Simulation summary

## Pb$_2$TiSnO$_6$ (lead titanium tin oxide) (No. 225)
MACE-MPA-0 (machine-learned potential) results
remark: without LO-TO splitting
maximum zone-center phonon frequency (no LO-TO splitting): 746 cm^-1

## BaNaSeF (P4/nmm)
SevenNet-0 (machine-learned potential) results
remark: without LO-TO splitting
maximum zone-center phonon frequency (no LO-TO splitting): 275 cm^-1

## NaSrCoH$_6$ (sodium strontium cobalt hydride) (No. 216)
MACE-MPA-0 (machine-learned potential) results
remark: without LO-TO splitting
maximum zone-center phonon frequency (no LO-TO splitting): 1827 cm^-1

## LiGaCl3Br (P1)
GGA-PBEsol results
remark: without LO-TO splitting
maximum zone-center phonon frequency (no LO-TO splitting): 361 cm^-1

## Cr-Ni compound Cr$_5$Ni$_3$ (No. 65)
MACE-MPA-0 (machine-learned potential) results
remark: without LO-TO splitting
maximum zone-center phonon frequency (no LO-TO splitting): 264 cm^-1

## ordered Na$_{0.5}$Li$_{0.5}$TaS$_2$ (No. 164)
PET-OMAD-S (machine-learned potential) results
remark: without LO-TO splitting
maximum zone-center phonon frequency (no LO-TO splitting): 377 cm^-1

## KBe$_4$As$_3$ (potassium beryllium arsenide) (No. 123)
AM05 results
remark: without LO-TO splitting
maximum zone-center phonon frequency (no LO-TO splitting): 556 cm^-1

## NbAg7 (Fm-3m)
WC results
remark: without LO-TO splitting
maximum zone-center phonon frequency (no LO-TO splitting): 204 cm^-1

## Sr-Mg-Pd-Hg compound SrMgPd$_2$Hg (No. 119)
GGA-PBEsol results
remark: without LO-TO splitting
maximum zone-center phonon frequency (no LO-TO splitting): 220 cm^-1

## Ti-Pd-Cu compound Ti$_4$PdCu (No. 123)
EAM (force field) results
remark: doubtful: it relaxed to a cell whose proportions differ from the given one's by over 8%; without LO-TO splitting
maximum zone-center phonon frequency (no LO-TO splitting): 265 cm^-1

## LiTaTe2 (P63/mmc)
r²SCAN results
remark: without LO-TO splitting
maximum zone-center phonon frequency (no LO-TO splitting): 342 cm^-1

## Ta-Ti-W-Co compound TaTiW$_2$Co$_8$ (No. 156)
PET-OMat-S (machine-learned potential) results
remark: without LO-TO splitting
maximum zone-center phonon frequency (no LO-TO splitting): 381 cm^-1

## LiCd2AlTe4 (I-42m)
r²SCAN results
remark: without LO-TO splitting
maximum zone-center phonon frequency (no LO-TO splitting): 310 cm^-1

## K2PdS2 (Cmc21)
PET-OMat-S (machine-learned potential) results
remark: without LO-TO splitting
maximum zone-center phonon frequency (no LO-TO splitting): 312 cm^-1

## Ag3TlGa2Se6 (C2/m)
PET-OMAD-S (machine-learned potential) results
remark: without LO-TO splitting
maximum zone-center phonon frequency (no LO-TO splitting): 182 cm^-1

## Zr-Al compound ZrAl$_2$ (No. 141)
PET-OMat-S (machine-learned potential) results
remark: without LO-TO splitting
maximum zone-center phonon frequency (no LO-TO splitting): 322 cm^-1